Simulation summary

monoclinic HZO (HfZrO4) (Pc), C dopant on an O site (CO), polar orthorhombic phase, Hf and Zr in alternate (001) planes, charge -1, spin 1/2, on the O site with 2 Hf and 2 Zr at a mean 2.19 Å, about C1 symmetry, nucleus: O with 2 Zr at 2.13 to 2.25 Å and 2 Hf at 2.15 to 2.27 Å, 2.53 Å from the atom with the most spin by HSE (remark: this charge is never the stable one) => site-projected net spin of p character (PAW sphere) 0.050 electrons